Calculated properties

According to RPBE, a Ni substitutional on Al (NiAl) in AlCu (space group C2/m, No. 12) (the 4i Al site whose nearest neighbor is Cu at 2.50 Å, cell with β = 125°) (remark: not checked against measurements) has a relative formation energy of Ni (most stable site = 0) under extreme Cu-rich conditions, at which a native defect forms at no energy cost of 1.44 eV, a relative formation energy of Ni (most stable site = 0) under extreme Al-rich conditions, at which a native defect forms at no energy cost of 2.23 eV and a formation energy above that of the most favorable Ni site, for chemical potentials at the middle of their allowed range of 1.84 eV. At the HSE06 level, a missing Al atom (VAl) in wurtzite aluminium nitride (charge -1, spin 1, about Cs symmetry, nucleus: N with 3 Al at 1.87 to 1.89 Å, with the most spin, mean of 2 alike) shows an integrated p spin density inside the atomic PAW sphere of 0.495 electrons. According to r2SCAN + Boltzmann transport with a constant mean free path, dinickel boride (space group I4/mcm, No. 140) (r2SCAN structure) (remark: this method missed its lab check) has an apparent Hall density at T = 295 K based on the magnitude of the average R<sub>H</sub> of 14.2 ×10²² cm⁻³ and a μ<sub>H</sub>/λ at 295 K (mean free path λ in nm) of 0.570 cm²/Vs. According to HSE06 on r2SCAN geometries, an O atom (bonded to 1 In and 2 Ga at 1.84 to 2.27 Å) in amorphous In-Ga-Zn oxide (In:Ga:Zn = 1:2:1) (defect-free, quenched sample 3) (remark: such values missed their lab check; a learned potential made the glass) has a C_Q (e²qQ/h) of ¹⁷O of 4.58 MHz.